DFT results

We ran LAK on r²SCAN geometries on an O atom (bonded to 2 Ga and 1 Zn; 2.87 Å from the defect) at an O vacancy holding one H (charge -1; as H on metal; the missing O was bonded to 3 Ga; nearest metals Ga at 1.6 Å, Ga at 1.7 Å, Ga at 2.2 Å, Ga at 3.2 Å and Ga at 3.3 Å) in a-GaZnO (Ga:Zn = 5:1) (remark: such values missed their lab check; a learned potential made the glass; metals trap two of the electrons) and found that its ¹⁷O NMR quadrupolar coupling parameter C_Q is 5.58 MHz. We ran LAK on r²SCAN geometries on an O atom (bonded to 2 Ga and 1 Zn; 3.77 Å from the defect) at interstitial H (charge -1; as H on metal; nearest metals Ga at 1.6 Å, Ga at 2.3 Å, Ga at 2.5 Å, Ga at 2.7 Å and Ga at 3.0 Å) in amorphous multicomponent oxide with In, Ga and Zn cations in a mole ratio of 2:3:1 (remark: such values missed their lab check; a learned potential made the glass; usually not the lowest form at this charge) and found that its ¹⁷O NMR quadrupolar coupling parameter C_Q is 5.59 MHz.